* Ta2Si (I4/mcm): phonons alone in r2SCAN, at 300 K mean free path of conduction electrons at 300 K with the r2SCAN meta-GGA 5.0 nm
* Pr2MgSi2 (P4/mbm): phonons alone in r2SCAN, at 300 K mean free path of conduction electrons at 300 K with the r2SCAN meta-GGA 6.5 nm